Computed values

## CoPd2Al3 [P4/mmm]
GGA-PBEsol results
net moment: 0.1 μB per atom

## platinum bismuth selenide (PtBi<sub>2</sub>Se) [R-3m]
HISS results
calculated band gap: 0.0 eV

## ordered Al<sub>0.75</sub>In<sub>0.25</sub>N [Amm2]
GGA-PBEsol results
volume: 12 Å³ per atom

## Co-Ni compound Co<sub>4</sub>Ni<sub>3</sub> [P6<sub>3</sub>/m], (0001) surface plane, 5.9 Å thick film
HSE results
calculated band gap: 0.0 eV